r2SCAN+rVV10 with HSE06 band edges predicts that P-62m TaN(10-10) on Fm-3m BaF2(111) (remark: this method failed a lab check: a barrier's change between two metals on one substrate) has a Schottky barrier height for electrons of 2.18 eV and a Schottky barrier height for holes of 6.65 eV.
HSE06+SOC gives the InGaN (6.25% In)/AlN heterojunction, (0001) orientation, at the in-plane lattice constant of Al0.875Ga0.125N (remark: this method failed a lab check: barrier for holes) an E_v(In0.0625Ga0.9375N) - E_v(AlN) of 0.940 eV.
DFT-r2SCAN predicts that Ta3Re2CoSi3 (P-62m) (remark: the magnetic order is undecided) has a magnetization M of 0.00 Bohr magnetons per atom.
r2SCAN+rVV10 predicts that Mg2SiO4 (100) on top of Cu2ZnSiS4 (110) has an interface separation energy of 0.609 J/m², a shortest interfacial contact distance of 2.14 Å and an interfacial dipole of -1.33 eV.
r2SCAN+rVV10 gives Hf2Si (001) on top of CaO (100) a shortest interfacial contact distance of 2.19 Å and an interfacial dipole of 3.80 eV.
DFT-r2SCAN gives erbium monosilicide (ErSi) (No. 63) a ρ_calc of 7.79 g/cm^3, an energy above the lowest-energy combination of other phases of -69 meV/atom and a total density of states (TDOS) at E_F of 0.45 per eV per atom. In experiments on it, the density is 7.852 g/cm³ (TlI type, X-ray).
DFT-r2SCAN predicts that Mn3Fe3Co2Ni4 (No. 123) has an elastic modulus of 214 GPa.
DFT-r2SCAN predicts that Co23B6 (No. 225) has a formation enthalpy of -0.09 eV atom⁻¹.
r2SCAN+rVV10 gives Ta (110) on top of Ni2Si (101) an interface separation energy of 4.94 J/m², a shortest interfacial contact distance of 2.38 Å and a junction contact potential of -0.0635 eV.
HSE06+SOC predicts that the InGaAs (56.25% In)/InAlAs (68.75% In) heterojunction, (001) orientation, at the in-plane lattice constant of In0.625Al0.375As has an E_c(In0.6875Al0.3125As) - E_c(In0.5625Ga0.4375As) of 0.295 eV, an E_v(In0.5625Ga0.4375As) - E_v(In0.6875Al0.3125As) of 0.154 eV, a computed E_g(In0.5625Ga0.4375As) of 0.540 eV and a computed E_g(In0.6875Al0.3125As) of 0.990 eV.
r2SCAN+rVV10 with HSE06 band edges gives the KMgF3 (100)/ScF3 (100) interface an E_v(KMgF3) - E_v(ScF3) of 3.13 eV and an E_c(KMgF3) - E_c(ScF3) of 4.14 eV.
DFT-r2SCAN gives Sc2Bi (No. 129) (partner: MgO(001)) a r²SCAN work of adhesion W_ad with MgO(001) of 0.53 J/m², a wetting ratio on MgO(001) (r2SCAN) of 0.39 and an interfacial excess energy per unit area in contact with MgO(001) at the r²SCAN level of 1.24 J/m².
DFT-r2SCAN predicts that Hf9HgSn2 (P42/mmc) has a G of 60 GPa and an elastic modulus of 153 GPa.
r2SCAN+rVV10 gives LaScO3 (111) on top of tetragonal BaTiO3 (210), lattice match 3 an interface separation energy of 2.64 J/m², a shortest interfacial contact distance of 1.82 Å and an interfacial dipole of -0.872 eV.
r2SCAN+rVV10 with HSE06 band edges gives monoclinic HfO2 (11-1) with an Au (100) overlayer, lattice match 2 (remark: this method failed a lab check: a barrier's change between two metals on one substrate) a Schottky barrier height for electrons of 2.30 eV and a Schottky barrier height for holes of 3.37 eV. Experiment gives Au on HfO2 a Schottky barrier for electrons of 3.7 eV (ALD film on (100) Si, internal photoemission).
r2SCAN with HSE06 band edges gives ZrC on CdSe (10-10) (remark: this method failed a lab check: a barrier's change between two contacts on one III–V crystal; this method failed a lab check: a barrier's change between two nitrides or other such compounds on Si or Ge) a Schottky barrier height for electrons of -0.144 eV and a Schottky barrier height for holes of 1.56 eV.